1. F/a-Al2O3 at 7.2 F atoms nm⁻², surface Al atom (bonded to F and 4 O, and to O of the adsorbate; 1.8 Å below the adsorbate-free surface's top heavy atom) beside intact adsorbed CoCp(CO)2, adsorbed at an areal density of 0.90/nm²: HSE06 ΔSCF on r2SCAN+rVV10 geometries (remark: its lab check passed, but had no case like this; one small patch, and a learned potential made the glass; the surface is metastable, as it has a lower form; a bond of the surface opens) aluminum 2p3/2 core-electron binding energy shift (ΔCEBE) from the same level in the substrate 0.59 eV